DFT results

[HSE06@PBE] molybdenum sulfide selenide, 2D slab (remark: doubtful): E_vac − E_CBM = 3.77 eV
[HSE06@PBE] ordered Si0.5Ge0.5O2 (P2_1), (100) surface, 4.3 Å slab: E_vac − E_CBM = 3.33 eV
[HSE06] boron nitride (P-6m2), 2D slab, 3 layers thick: E_vac − E_CBM = 0.83 eV; vs lab value: BN (cubic, F-43m): electron affinity = -0.3 eV
[HSE06] rock-salt RbF (Fm-3m), (001) surface, 5.7 Å film: E_vac − E_CBM = 0.64 eV
[r²SCAN] rutile germania, (110) surface, 9.4 Å slab: E_vac − E_CBM = 5.94 eV
[r²SCAN] akimotoite (magnesium metasilicate), (0001) surface, 4.6 Å slab: E_vac − E_CBM = 0.86 eV
[PBE+D3(BJ)] silicon diphosphide (Pbam), 2D slab, 1 monolayer: E_vac − E_CBM = 4.13 eV
[PBEsol] Sc2BiO4Br, (101) film, about 7 Å thick (on the ordered crystal's own axes), with Se for the outermost O: E_vac − E_CBM = 3.69 eV
[WC] CuPt-ordered Al0.5Ga0.5As (R3m), (11-20) surface, 12.2 Å slab: E_vac − E_CBM = 4.09 eV
[optB86b-vdW] WSeS (C2/m), sheet, 3 layers: E_vac − E_CBM = 4.05 eV
[PBEsol] InGaSeTe, 2D slab (remark: doubtful): E_vac − E_CBM = 4.45 eV
[LDA] PbSiCTe (R3m), 2D slab, 1 monolayer (remark: doubtful): E_vac − E_CBM = 4.02 eV
[PBE0@PBE] ordered In0.5Al0.5N (Pmc2_1), (010) surface, 5.8 Å slab: E_vac − E_CBM = 3.53 eV
[optB86b-vdW] boron phosphide, substitutional Al on the B site in a sheet, 1 in every 16 substituted: E_vac − E_CBM = 4.21 eV
[PBEsol] ZnSnAsSb (R3m), (11-20) surface, 10.6 Å slab: E_vac − E_CBM = 4.49 eV
[PBEsol+D3] ordered Ba0.5Sr0.5Cl2 (P4/mmm), (101) surface, 4.1 Å slab: E_vac − E_CBM = 1.35 eV